DFT results

We ran r²SCAN+rVV10 on C10H9BrN4OS in P-1 and found that its effective mass of holes at 10° to the a-axis is 5.5 m₀ and its hole mass 12° off the (010) normal is 31 m₀.

When K4SnSiS6 in P1 is calculated with r²SCAN+rVV10, the average volume per atom is 28.0 Å3/atom.

When Zn2NiMg in I4/mmm is calculated with r2SCAN, the bare conduction-electron plasma energy Ep is 6.13 eV, the smallest principal Drude plasma energy ħω_p is 4.54 eV, the ħω of the lowest plasmon is 13.75 eV, the absorptance averaged over the solar spectrum in the opaque limit is 37 %, the T_vis of a 10 nm film is 15 % and the hyperbolic bandwidth is 0.07 eV.

We ran r²SCAN+rVV10 on Sn3MnSe4 in Cmmm and found that its average volume of manganese atoms by Bader partitioning is 13.8 Å³, its average volume of tin atoms by Bader partitioning is 22.9 Å³ and its average volume of selenium atoms by Bader partitioning is 29.5 Å³.